Calculated properties

When Ni-substituted polar orthorhombic ZrO<sub>2</sub> with Ni on 3.12% of cation sites and 1.56% of the O sites vacant to compensate it (zero external stress, random alloy modelled by one Zr<sub>31</sub>NiO<sub>63</sub> SQS) is calculated with HSE06 (remark: not checked against measurements), the VRH bulk modulus is 201 GPa and the polycrystalline shear modulus in the Hill approximation is 101 GPa.
When polar orthorhombic (Pca21) HfO<sub>2</sub> with La on 3.12% of the cation sites and Ta on 3.12% of the cation sites (zero external stress, random alloy modelled by one Hf<sub>30</sub>LaTaO<sub>64</sub> SQS) is calculated with r2SCAN (remark: not checked against measurements), the VRH bulk modulus is 212 GPa and the polycrystalline shear modulus in the Hill approximation is 113 GPa.
When polar orthorhombic (Pca21) Hf<sub>0.5</sub>Zr<sub>0.5</sub>O<sub>2</sub> with Sc on 12.5% of the cation sites and Nb on 12.5% of the cation sites (zero external stress, random alloy modelled by one Hf<sub>12</sub>Zr<sub>12</sub>Sc<sub>4</sub>Nb<sub>4</sub>O<sub>64</sub> SQS) is calculated with r²SCAN+rVV10 (remark: not checked against measurements), the VRH bulk modulus is 203 GPa and the polycrystalline shear modulus in the Hill approximation is 110 GPa.
We ran LDA on polar orthorhombic (Pca21) ZrO<sub>2</sub> with Y on 12.5% of the cation sites and W on 6.25% of the cation sites (zero external stress, random alloy modelled by one Zr<sub>26</sub>Y<sub>4</sub>W<sub>2</sub>O<sub>64</sub> SQS) (remark: not checked against measurements) and found that its VRH bulk modulus is 203 GPa and its polycrystalline shear modulus in the Hill approximation is 99 GPa.